## AgBSe<sub>2</sub>, substitutional germanium on the boron site in a sheet, 1 out of 8
r2SCAN+D3(BJ) results
net spin moment of the cell: 1 μB
largest spin moment on one atom: 0.137 μB

## 2H-ScCuO2 [P63/mmc], Hg substituting for Cu, 1 in 8
r2SCAN+rVV10 results
net spin moment of the cell: 1 μB
largest spin moment on one atom: 0.132 μB

## K<sub>4</sub>ZnSb<sub>2</sub> [R-3m], substitutional gallium on the zinc site, 1 out of 4
GGA-PBEsol results
net spin moment of the cell: 0.926 μB
largest spin moment on one atom: 0.074 μB

## CdSiP<sub>2</sub> chalcopyrite, substitutional chromium on the cadmium site, 1 out of 10
r2SCAN+rVV10 results
net spin moment of the cell: 4 μB
largest spin moment on one atom: 3.423 μB

## CuBC<sub>4</sub>N<sub>4</sub> [P-43m], substitutional selenium on the nitrogen site, 25% Se-doped
GGA-PBEsol results
net spin moment of the cell: 1 μB
largest spin moment on one atom: 0.296 μB

## anatase TiO2 [I41/amd], As substituting for O, 1 in 20
r²SCAN results
net spin moment of the cell: 1 μB
largest spin moment on one atom: 0.400 μB

## SrGa<sub>2</sub>S<sub>4</sub> [Cccm], substitutional arsenic on the sulfur site (site 1 of 2), 1 out of 32
optB88-vdW results
net spin moment of the cell: 1 μB
largest spin moment on one atom: 0.628 μB

## Ba<sub>3</sub>PtO<sub>4</sub> [I4/mmm], substitutional iron on the platinum site, 1 out of 4
PBEsol+SOC results
net spin moment of the cell: 2.011 μB
largest spin moment on one atom: 1.970 μB
largest orbital moment on one atom, in size: 0.166 μB

## TaTe<sub>3</sub> [P2<sub>1</sub>/m], neutral tellurium vacancy (site 5 of 6), 32 atoms per supercell
rVV10 results
remark: doubtful
net spin moment of the cell: 0.428 μB
largest spin moment on one atom: 0.112 μB

## Ba<sub>2</sub>UCoO<sub>6</sub> [Fm-3m], substitutional niobium on the uranium site, 1 out of 4
HSEsol results
net spin moment of the cell: 13 μB
largest spin moment on one atom: 2.880 μB

## perovskite YGaO<sub>3</sub> [Pnma], substitutional zinc on the gallium site, 1 out of 8
GGA-PBEsol results
net spin moment of the cell: 1 μB
largest spin moment on one atom: 0.156 μB

## FePO4 [P-1], neutral O vacancy (site 3 of 4), 36-atom cell
r2SCAN+rVV10 results
net spin moment of the cell: 0.000 μB
largest spin moment on one atom: 3.976 μB

## barium nickelate [P6_3mc], Ru-on-Ni substitution (Ru_{Ni}), substitution level 1/6
GGA-PBEsol results
net spin moment of the cell: 2 μB
largest spin moment on one atom: 1.128 μB

## HgZnC<sub>4</sub>N<sub>4</sub>S<sub>4</sub> [P1], substitutional phosphorus on the sulfur site, 1 out of 8
r²SCAN results
net spin moment of the cell: 1 μB
largest spin moment on one atom: 0.228 μB

## Hf<sub>3</sub>GeO<sub>8</sub> [P2/m], neutral hafnium vacancy (site 1 of 2), 24 atoms per supercell
MS-PBEl results
net spin moment of the cell: 4 μB
largest spin moment on one atom: 0.722 μB

## HfZrPtSe<sub>6</sub> [Cm], substitutional chromium on the platinum site, 25% Cr-doped
vdW-DF-C09 results
remark: doubtful: the moment doesn't fit the electron count, so bands are partly filled on this k-mesh
net spin moment of the cell: 2.718 μB
largest spin moment on one atom: 2.731 μB